transition-state theory on r2SCAN+rVV10 run on amorphous SiO₂ with 4.1×10¹⁴ OH/cm², reaction O-[C4H12NSi]* + WCl5 → O-WCl4* + [C4H12NSi]Cl at a full inhibitor layer of bis(dimethylamino)dimethylsilane (bound by SiMe2(NMe2)2 + H* → SiC4H12N* + C2H7N; 2.1 per nm²), surface cell area 1.45 nm², p = 10 Pa (remark: not checked against measurements; one patch of a glass that a learned potential made; the slab has a lower form; with estimated vibrations) finished: log10(ν / s⁻¹) of the reaction out of the adsorbed state at 400 °C = 13.2, log10 of the rate constant from the adsorbed state in s⁻¹ at 400 °C = -9.5
transition-state theory on r2SCAN+rVV10 run on bare Ru(0001), reaction CCTBA → Co2(CO)5(C6H10)* + CO* (CCTBA = dicobalt hexacarbonyl tert-butylacetylene), 1.01 nm² cell, gas at 10 Pa (remark: this method missed its lab check on sticking probabilities; a lower path may exist; the adsorbed molecule has a nearly broken bond; with estimated vibrations) finished: log10(ν / s⁻¹) of the reaction out of the adsorbed state at 250 °C = 13.7, log10 of the rate constant from the adsorbed state in s⁻¹ at 250 °C = 10.0